DFT results

Co2GaTi [No. 225] by r2SCAN meta-GGA => density of states within about 0.2 eV of the Fermi energy 0.338 states/eV per atom, Fermi-surface average of vF 3.947 10⁵ m/s, DOS spin polarization near EF 77.68 %, largest on-site spin moment 0.813 Bohr magnetons